[transition-state theory on optB88-vdW//r2SCAN+rVV10] bare TiN(100), bis(ethylcyclopentadienyl)ruthenium adsorbed on a full inhibitor layer of pyridine (bound by pyridine → C5H4N* + ½ H2; 4.5 per nm²), less one molecule per cell,, 1.78 nm² cell, gas at 10 Pa (remark: not checked against measurements; its electronic state is in doubt; with estimated vibrations): log10 of the equilibrium fractional coverage by the intact molecule, ignoring reactions (250 °C) = -7.3
[r2SCAN] ZnGaInO4 (No. 10), complex of the fluorine interstitial and fluorine incorporated on the oxygen sublattice, Ga and Zn ordered in rows, charge 0, on the O site with 2 Ga at 1.89 to 1.90 Å and 2 Zn at 1.99 to 2.34 Å (remark: such values missed their lab check, which had only other elements): initial-state Ga 2p binding-energy shift from the perfect crystal (one atom 1.6 Å from the defect's centre) = -0.17 eV, initial-state Zn 2p binding-energy shift from the perfect crystal (one atom 2.3 Å from the defect's centre) = 0.15 eV, initial-state Zn 2p binding-energy shift from the perfect crystal (one atom 2.5 Å from the defect's centre) = 0.32 eV, initial-state Ga 2p binding-energy shift from the perfect crystal (one atom 2.8 Å from the defect's centre) = 0.23 eV, initial-state Zn 2p binding-energy shift from the perfect crystal (one atom 3.2 Å from the defect's centre) = -0.35 eV, initial-state Ga 2p binding-energy shift from the perfect crystal (one atom 4.6 Å from the defect's centre) = -0.23 eV
[ωB97M-V//ωB97X-D3(BJ)] gas-phase dissociation SiF3(NEt2)⁺ → SiF2(NEt2) + F⁺ (remark: not checked against measurements): dissociation energy at 0 K = 15.77 eV
[CCSD(T)//ωB97X-D3(BJ)] I atom loss from gaseous IrI2 to form IrI (remark: not checked against measurements; includes a large, rough spin-orbit shift): bond dissociation energy at 0 K = 2.77 eV
[TASK on r2SCAN geometries] silicon-doped InP (F-43m) with a dopant concentration of 6.1×10²⁰ atoms/cm³ (3.12% of the indium replaced), periodic array of neutral dopants, at the undoped r2SCAN+rVV10 lattice, no spin-orbit coupling (remark: not checked against measurements): number of free electrons per dopant = 1
[optB88-vdW//rev-vdW-DF2] reaction Co(Cp)* → Co(cyclo[CCHCHCHCH])* + H* on Si-terminated CoSi2(111) precovered with 2.0 Co(Cp) per nm², 1.49 nm² cell (remark: this method puts whole depositions too far uphill): reaction energy (each species adsorbed separately) = 0.46 eV
[PBEsol + non-self-consistent spin-orbit coupling on rescaled r2SCAN geometries] TaSi2 (No. 180): bulk density of states at the Fermi level = 0.339 states/(eV atom)
[rev-vdW-DF2] Si(100)-(2×1), with one NH2 and one H on each dimer, and every NH2 on the same side of the row, band of the bend of SiH bonded to three Si (6 modes per cell) at the reacting site before the step N-H* + HfCl4 → N-HfCl3* + HCl, 1.2 nm² cell (remark: not checked against measurements): infrared intensity (per cell, field normal to the surface) = 1.7 km/mol